DFT results

Ba4LiZn (space group P4/mmm); vdW-DF-cx; volume 42.7 Å³ per atom
PdAlTe4 (space group C2/m), -2.4% biaxial strain in the (001) plane; optB88-vdW; volume 26.1 Å³ per atom